Computed values

When NbRh4Al5 (space group No. 123) is calculated with MACE-MPA-0 (machine-learned potential), the formation energy from the elements is -0.94 eV atom⁻¹. When NbNiRhAl3 (space group I4/mmm) is calculated with r2SCAN, the formation energy from the elements is -0.71 eV atom⁻¹. We ran HSE06 on Cu3MoAs2 (space group No. 115) and found that its formation energy from the elements is -0.03 eV atom⁻¹. We ran MS0 on PbCaF4 (space group No. 141) and found that its formation energy from the elements is -3.14 eV atom⁻¹. We ran PET-MAD-S 1.6 (machine-learned potential) on Rb2ZnH4 (space group No. 139) and found that its formation energy from the elements is -0.17 eV atom⁻¹. We ran rSCAN on Cu3Al (space group No. 194) (remark: doubtful: it includes the strain energy of another functional's geometry) and found that its formation energy from the elements is -0.19 eV atom⁻¹. In experiments on Cu3Al (phase not stated), the formation enthalpy is -16.8 kcal/mol (298 K). When Hf3TiRh2 (space group No. 99) is calculated with SCAN, the formation energy from the elements is -0.70 eV atom⁻¹. We ran PBEsol on YRh4P3 (space group No. 123) and found that its formation energy from the elements is -1.04 eV atom⁻¹.